Calculated properties

CaMgO$_{2}$ in #59 was studied in DFT-r2SCAN, where its lowest optical phonon frequency at Γ (imaginary shown as negative) equals 82.52 cm^-1.